DFT results

## (GaxCo1−x)2O3 (x = 0.875) [No. 12], statistically disordered mixed crystal
DFT (r2SCAN) results
formation energy: -1.96 eV per atom

## ZnxPt1−xO (x = 0.75) [No. 186], statistically disordered mixed crystal
DFT (r2SCAN) results
remark: The cell didn't keep the structure that is given, since its atoms moved up to 1.2 Å from their sites, so its values are those of a distorted form
formation energy: -1.12 eV per atom

## Rb3Ti3P7S25 [No. 173]
r²SCAN+rVV10 results
formation energy: -0.80 eV per atom

## La3Ta0.2Sb0.8O7 [Cmcm], random alloy
DFT (r2SCAN) results
formation energy: -3.26 eV per atom

## (TaxRu1−x)2O5 (x = 0.875) [No. 15], statistically disordered mixed crystal
DFT (r2SCAN) results
formation energy: -2.81 eV per atom

## MnGeCl4 [No. 12]
r²SCAN+U+rVV10 results
formation energy: -1.21 eV per atom

## AgInxGa1−xTe2 (x = 0.9) [No. 122], statistically disordered mixed crystal
r²SCAN+rVV10 results
formation energy: -0.32 eV per atom

## W(Te1−xSx)2 (x = 0.0335) [No. 194], statistically disordered mixed crystal
r²SCAN+rVV10 results
formation energy: -0.11 eV per atom

## CaCu3Sn4O12 [No. 204]
DFT (r2SCAN) results
formation energy: -1.66 eV per atom

## Cu17In2 [No. 166]
DFT (r2SCAN) results
formation energy: 0.07 eV per atom

## Zr6Fe0.25Pt0.75Sb2 [P-62m], random alloy
DFT (r2SCAN) results
formation energy: -0.75 eV per atom

## AgNi(SO4)2 [R-3]
DFT (r2SCAN) results
formation energy: -1.16 eV per atom